Computed values

r²SCAN run on MgTiPt2 (space group P4/mmm) finished: density = 12.41 g/cm³, energy above competing phases = -12 meV/atom, cohesive energy = 5.41 eV/atom, states at Fermi level = 0.36 per eV per atom
r²SCAN run on K5Na3Nb5W3O24 (space group P1) finished: density = 5.60 g/cm³, energy above competing phases = 13 meV/atom, cohesive energy = 5.88 eV/atom, states at Fermi level = 0.15 per eV per atom